DFT results

YRh3P (I4mm) by DFT (PBEsol) → DOS near EF (about ±0.2 eV) 0.546 states/eV per atom, G_VRH 59.34 GPa, VRH Young's modulus 161.1 GPa, C11 241.2 GPa, C12 144.6 GPa, C13 163.8 GPa
KLiHgF6 (P312), neutral interstitial He atom (He_i), 27-atom cell, from the pure elements by DFT (r2SCAN) → E_f 0.13 eV
Hf3GeO8 (I-42m), Lu on the Hf site (LuHf) (8-fold site), 1 in 12 by DFT (PBEsol) (remark: doubtful) → net spin magnetisation per cell 0.471 μB, maximum spin magnetic moment on a single atom 0.025 μB
TiMo3Se2Te6 (P3m1), neutral Se vacancy (next to 3 Ti), 36-atom cell by r2SCAN+rVV10 → average outward displacement of the defect's nearest neighbors 0.855 Å, maximum host-atom displacement 2.143 Å